BiInCdTe in P2/m
functional: r2SCAN+rVV10
energy relative to competing phases: 86 meV/atom
DOS(E_F): 0.00 per eV per atom

FeCr2P3 in P2_1/c
functional: DFT-r2SCAN
energy relative to competing phases: 49 meV/atom
DOS(E_F): 0.34 per eV per atom

GaNiMn2 in Fm-3m
functional: DFT-r2SCAN
energy relative to competing phases: 45 meV/atom
DOS(E_F): 0.51 per eV per atom

HfOsIrGa in F-43m
functional: r2SCAN+rVV10
remark: with spin-orbit coupling
energy relative to competing phases: 40 meV/atom

Mo3GaN5 in Cm
functional: DFT-r2SCAN
energy relative to competing phases: 95 meV/atom
cohesive energy: 5.34 eV atom⁻¹

TcTe2O6 in I4cm
functional: DFT-r2SCAN
energy relative to competing phases: 46 meV/atom

AlB8 in C2/m
functional: DFT-r2SCAN
energy relative to competing phases: 6 meV/atom
DOS(E_F): 0.05 per eV per atom

Sc2MgS4 in C2/m
functional: DFT-r2SCAN
energy relative to competing phases: 61 meV/atom

Sr3Y2Sb4 in R3
functional: DFT-r2SCAN
energy relative to competing phases: 77 meV/atom

MoIn2O3 in P3
functional: DFT-r2SCAN
energy relative to competing phases: 44 meV/atom
DOS(E_F): 0.16 per eV per atom

AcAs in Fm-3m
functional: r2SCAN+rVV10
energy relative to competing phases: -429 meV/atom

CoFeNb2 in C2/m
functional: DFT-r2SCAN
energy relative to competing phases: 48 meV/atom
cohesive energy: 5.63 eV atom⁻¹
DOS(E_F): 0.74 per eV per atom